Compound & Space group & Theory & Mean electron effective mass [m_e] \\
\hline
Be2Si2PAs3 & C2 & rVV10 & 0.38 \\